Calculated properties

r²SCAN+rVV10 gives a Pca2_1 HfO2 (011) slab in vacuum (8 cation layers) (polar axis c, with 3 × (O replaced by NH) on each face per 37 Å² cell) (remark: not checked against measurements) a parent bulk phase energy with the monoclinic (P21/c) bulk set to zero of 44.8 meV per cation.
LDA on r²SCAN+rVV10 geometries predicts that a Pca2_1 ZrO2 (101) slab in vacuum (8 cation layers) (polar axis c, 1×2 cell, with 3 × (OH⁻ added on the positive face and H⁺ added on the negative face) per 74 Å² cell) (remark: not checked against measurements) has a parent bulk phase energy with the monoclinic (P21/c) bulk set to zero of 40.1 meV per cation.
LDA on r²SCAN+rVV10 geometries predicts that an isolated slab with 8 metal-atom layers built from bulk P42/nmc Hf0.5Zr0.5O2 in the (100) orientation (indexed on a 3.6 × 3.6 × 5.2 Å cell, Hf and Zr in alternate planes, 1×2 cell, bare) (remark: not checked against measurements) has a parent bulk phase energy with the monoclinic (P21/c) bulk set to zero of 84.5 meV per cation.